r²SCAN gives largely disordered Sr₃Rh/amorphous zirconia (remark: a learned potential made the glass) a vacuum work function of the electrode cleaved from the insulator of 2.694 eV and an unrelaxed interfacial separation energy per unit area of 3.226 J/m^2.
r²SCAN+rVV10 predicts that the lanthanum borate (101)/calcium telluride (100) interface has a work of separation per unit area of 0.55 J/m^2, a minimum distance across the interface d_min of 2.25 angstrom and an interface dipole potential step ΔV of -1.02 eV.